Computed values

Calculations on Be_Ta in rock salt tantalum carbide with RPBE (remark: not checked against measurements) yield a relaxation volume of -2.9 Å3, a dE_f/dε for biaxial strain in the (001) plane, tension positive of 92 meV/% and a slope of defect formation energy vs. axial tensile strain, uniaxial stress in the [100] direction of 39 meV/%.

With HISS, we obtain for missing O atom near the interface of amorphous Y2O3 with amorphous SiO2 (interface 1, depth 5.3 Å into a-Y2O3, 3 yttrium neighbors) (remark: one site in one model; a lower structure may be missing; the same calculation in HSE06 missed its lab check) a (+2/+1) charge transition level above the VBM of amorphous Y2O3 of 4.08 eV.